Rb3CuI2 (Immm) (on the lattice of Rb3AuI2) was studied in PBEsol (remark: without LO-TO splitting), where its highest zone-center phonon frequency equals 85 cm-1. ordered Sr0.5Ca0.5O (I4_1/amd, tetragonal) (+3% uniaxial strain parallel to [110]) was studied in r2SCAN (remark: without LO-TO splitting), where its highest zone-center phonon frequency equals 364 cm-1. Within HSE06, CoB (Pnma) (+1.6% biaxial strain in the (001) plane, other dimensions held) (remark: without LO-TO splitting) is found to have a highest zone-center phonon frequency of 686 cm-1. Within HSE06, Cd2GeTe4 (I-4, tetragonal) (remark: without LO-TO splitting) is found to have a highest zone-center phonon frequency of 240 cm-1. Zr2NbMoC3 (R3m, rhombohedral) was studied in SevenNet-l3i5 (machine-learned potential) (remark: without LO-TO splitting), where its highest zone-center phonon frequency equals 640 cm-1. ZrIrRhIn (I-4m2, tetragonal) was studied in PBEsol (remark: without LO-TO splitting), where its highest zone-center phonon frequency equals 215 cm-1. Cu8Ag (I4/mmm, tetragonal) was studied in GFN1-xTB (tight binding) (remark: without LO-TO splitting), where its highest zone-center phonon frequency equals 152 cm-1. Within HSE06, PbYAgS2Se (Cmcm, orthorhombic) (remark: without LO-TO splitting) is found to have a highest zone-center phonon frequency of 271 cm-1.